crystal  symmetry  theory  mean distance d_avg of the 12 nearest atoms from the W site [angstrom]
monoclinic FeWB₈  C2/m  DFT-PBE  2.262